Calculated properties

hydroxylated monoclinic HfO2(-111) (2.3 terminal OH and 2.3 bridging OH per nm²) with adsorbed HfCl4, molecular adsorption, coverage 0.76 nm⁻² by r2SCAN+rVV10 (remark: partly dissociated, with a bond stretched by over 18%; at best metastable, as a reacted form is lower in r2SCAN+rVV10; a bond of the surface opens) → minimum Cl-Hf distance between adsorbate Cl and surface Hf 2.56 Å, minimum Hf-O distance between adsorbate Hf and surface O 2.01 Å, smallest H-acceptor separation among surface-donated O-H···Cl hydrogen bonds 2.30 Å, maximum adsorption-induced Hf–Cl bond length change 0.492 Å